DFT results

r²SCAN gives Mo-doped cubic SrTiO3 (Pm-3m) with 6.25% of the Ti sites substituted (1.0×10²¹ cm⁻³) (periodic array of neutral dopants, at the undoped r2SCAN lattice, site symmetry m-3m) (remark: not checked against measurements; another form is close in energy, and other methods may prefer it) a calculated change in Eg due only to the lattice strain from the dopants of -0.009 eV.
r²SCAN predicts that Sb-site-doped GaSb (F-43m) with 5.5×10²⁰ Sn atoms per cm³ (3.12% of that sublattice) (periodically repeated neutral impurities, r2SCAN+rVV10 lattice of the pure host) (remark: not checked against measurements) has a calculated change in Eg due only to the lattice strain from the dopants of 0.002 eV.
r²SCAN predicts that GaSb (F-43m) with Sn on 3.12% of the Ga sites (5.5×10²⁰ cm⁻³) (periodic array of neutral dopants, at the undoped r2SCAN+rVV10 lattice) (remark: not checked against measurements; rough, as the carriers share unlike valleys) has a calculated change in Eg due only to the lattice strain from the dopants of -0.086 eV.
r²SCAN predicts that S-doped GaSb (F-43m, 6.25% of Sb sites substituted, 1.1×10²¹ cm⁻³) (periodically repeated neutral impurities, r2SCAN+rVV10 lattice of the pure host) (remark: not checked against measurements; rough, as the carriers share unlike valleys) has a calculated change in Eg due only to the lattice strain from the dopants of 0.063 eV.